DFT results

## interstitial H near the interface of orthorhombic HfO2(100) on amorphous Al2O3, 3.6 Å into the amorphous Al2O3 from interface 1, bonded to 1 O at charge +1, bonded to 2 Al at charge -1
HSE06 results
remark: one site in one model; a metastable level; this method missed its lab check
thermodynamic transition level (0/-1) with respect to the valence band maximum of orthorhombic HfO2: 2.39 eV
(0/-1) transition level below the conduction band minimum of orthorhombic HfO2: 3.65 eV
thermodynamic charge-state transition energy (0/-1) measured from the valence band top of amorphous Al2O3: 1.95 eV
trap depth below the conduction band of amorphous Al2O3, 0/-1 transition: 3.49 eV

## H interstitial near the o-HfO2(100)/a-SiO2 interface, amorphous SiO2 layer, 6.4 Å away from interface 1, bonded to 1 oxygen when the charge is +1 and to 1 silicon when it is -1
HISS results
remark: one site in one model; a metastable level in HSE06; the H stays a proton, with its electrons on the stack's own atoms; the same calculation in HSE06 missed its lab check
thermodynamic transition level (+1/0) with respect to the valence band maximum of orthorhombic HfO2: 5.46 eV